DFT results

MnFe2H (space group No. 8)
functional: r2SCAN meta-GGA
crystal density: 7.06 g cm⁻³
cohesive energy (E_coh): 3.62 eV per atom